Calculated properties

Task: estimate the transition-state theory on ωB97M-V//r²SCAN+rVV10 result for MoO2Cl2 adsorbed on a full inhibitor layer of trimethoxy(propyl)silane (bound by Si(nPr)(OMe)3 + H* → SiC5H13O2* + CH4O; 2.8 per nm²), less one molecule per cell, on amorphous SiO2 with 4.1 OH per nm² (1.45 nm² cell) (remark: not checked against measurements; one patch of a glass that a learned potential made; the slab has a lower form; with estimated vibrations).
Answer: Arrhenius activation energy for molecular desorption (400 °C) 0.85 eV, log10 of the rate constant for non-dissociative desorption in s⁻¹ at 250 °C 9.3, log10 of the rate constant for non-dissociative desorption in s⁻¹ at 400 °C 11.2 and log10 of the rate constant for non-dissociative desorption in s⁻¹ at 550 °C 12.3